Simulation summary

Crystal & Space group & Case & Functional & Remark & Result \\
\hline
HfI$_{4}$ adsorbed on Si(100)-(2×1) with one OH and one H per dimer, all OH on the same side of the row & - & non-dissociative adsorption, θ = 0.85 nm⁻² & r2SCAN+rVV10 & - & shortest Hf(adsorbate)-O(surface) bond length 2.17 Å; min. d(H···I), H-bond with surface O-H as the donor 2.64 Å; largest Δd(Hf-I) on adsorption 0.153 Å \\
one N2 molecule on free-standing monolayer h-BN with a six-atom hole (one ring) whose 6 rim atoms each carry one H & - & in its physisorption well & r2SCAN+rVV10 & - & center-of-mass distance from the midplane of the sheet 2.65 Å; lateral distance of the center of mass from the defect center 0.67 Å; acute angle between the molecule's axis and the sheet's normal 70 degrees; Bader charge q of the molecule -0.01 e; minimum distance between N of the molecule and H of the sheet 3.06 Å; shortest distance from the molecule's N to the sheet's N 3.48 Å \\
chlorinated ($\bar{1}$11) facet of m-HfO$_{2}$ carrying 9.2 Cl per square nanometre & - & reaction Hf* + 4 Cl* + HBr(g) → Hf vacancy + HfCl3Br(g) + HCl(g) at a top Hf atom (originally bonded to 4 O and 3 Cl), 1.31 nm^2 surface supercell & ωB97M-V//r2SCAN+rVV10 & r2SCAN+rVV10 missed its lab check on which materials etch; includes the strain of a crowded layer; may include a rearrangement of the surface & net reaction energy per atom removed 1.78 eV \\
amorphous indium gallium oxide with an atomic In:Ga ratio of 1:1 & - & Ga atom (neighbours O at 1.81, 1.84 and 1.92 Å; H at 1.60 Å; nearest metal Ga at 2.93 Å; 1.6 Å from the defect) at an O vacancy holding two H (charge 0; as two H on metals; the missing O was bonded to 1 In and 2 Ga; nearest metals Ga at 1.8 Å, In at 2.1 Å, Ga at 2.9 Å, Ga at 3.0 Å and Ga at 3.3 Å) & HSE06 on r2SCAN geometries & such values missed their lab check; a learned potential made the glass; includes a lasting rearrangement of the glass & C_Q (e²qQ/h) of ⁷¹Ga -18.1 MHz; asymmetry parameter η of the electric field gradient tensor 0.74 \\
Si-N bond breaking by H2O (H$_{3}$PO$_{4}$-assisted, aqueous, Si3N4 cluster model Si(NH$_{2}$)$_{2}$(OH)-NH$_{2}$) & - & associative attack at 1 molar etchant, with 3 more water molecules included explicitly & ωB97M-V/SMD//B3LYP-D4 & this method missed its lab check & reactant complex (RC) electronic energy relative to infinitely separated reactants -76.6 kJ/mol; electronic energy ΔE of the first TS (formation of the silicon-oxygen bond) with the isolated reactants as zero -64.9 kJ/mol; relative electronic energy of the first intermediate (adduct, separated reactants = 0) -82.2 kJ/mol; TS2 electronic energy (2 × H transfer, vs. free reactants) -82.9 kJ/mol; electronic energy ΔE of intermediate 2 (adduct) referenced to the free reactants -156.7 kJ/mol; electronic energy of the silicon–nitrogen bond cleavage transition state (TS3) referenced to the infinitely separated reactants -111.6 kJ/mol \\
a-InGaZnO$_{4}$ (cooling rate 3 K/ps) & - & O atom (bonded to 2 In and 1 Zn; 2.96 Å from the defect) at an O vacancy (charge +2; the missing O was bonded to 1 In and 2 Ga; nearest metals Ga at 2.4 Å, Zn at 2.7 Å, Ga at 2.7 Å, In at 2.8 Å and Zn at 2.8 Å) & HSE06 on r2SCAN geometries & such values missed their lab check; a learned potential made the glass & ¹⁷O quadrupolar coupling constant C_Q 6.19 MHz \\
alpha-quartz SiO2 & P3221 & C on Si's site, charge 0, C2 symmetry, local vibrational mode: the 2nd highest of 6, in a phonon gap & r2SCAN & its lab check passed, but had no case like this & harmonic isotope shift ν(¹³C) − ν(¹²C) for substitution of the defect C atom -11.4 cm⁻¹ \\
bare (110)-oriented molybdenum surface & - & surface Mo atom (bonded to 10 Mo, and to F of the adsorbate; level with the adsorbate-free surface's top heavy atom; one of 4 alike) beside reacted F2 (split into 2 × F (on Mo)), coverage = 0.89/nm2 & r2SCAN+rVV10 & other products may be lower & shortest Mo-Mo bond distance 2.64 Å; largest bonded Mo–Mo distance 3.15 Å; distance from surface Mo to the bonded F atom of the adsorbate 2.14 Å \\